Computed values

Within LAK on r2SCAN geometries, an O vacancy (charge +1) in amorphous Ga-Zn oxide (Ga:Zn = 1:1) (remark: not checked against measurements; a learned potential made the glass; such forms are almost never the stable ones; some sites may ionize in a larger cell; some sites aren't minima in HSE06) is found to have a standard deviation σ of the entire electron paramagnetic resonance spectrum due to indium, gallium and hydrogen hyperfine splittings, mean of 37 sites of 67.5 mT, a lowest root-mean-square width of the overall ESR hyperfine envelope from In, Ga and H nuclei among 37 sites of 2.1 mT, a largest overall EPR linewidth (standard deviation) from In, Ga and H hyperfine interactions across 37 sites of 175.2 mT and a 1σ spread among 37 sites in the standard deviation of the whole electron spin resonance pattern due to indium, gallium and hydrogen hyperfine splittings of 44.5 mT.
An O vacancy holding one H (charge 0; with one electron trapped on metals) in amorphous oxide with a metal composition of In:Ga:Zn = 3:2:1 was studied in HSE06 on r2SCAN geometries (remark: not checked against measurements; a learned potential made the glass; such forms are almost never the stable ones; most sites may ionize in a larger cell; some sites have a separate and much higher structure than the next lower charge's), where its standard deviation σ of the entire electron paramagnetic resonance spectrum due to indium, gallium and hydrogen hyperfine splittings, mean of 14 sites equals 248.2 mT, its lowest root-mean-square width of the overall ESR hyperfine envelope from In, Ga and H nuclei among 14 sites equals 68.2 mT, its largest overall EPR linewidth (standard deviation) from In, Ga and H hyperfine interactions across 14 sites equals 549.5 mT and its 1σ spread among 14 sites in the standard deviation of the whole electron spin resonance pattern due to indium, gallium and hydrogen hyperfine splittings equals 161.5 mT.